Computed values

Lu₂O₂HF in R3m, no. 160
functional: HSE06 hybrid DFT
calculated band gap: 5.63 eV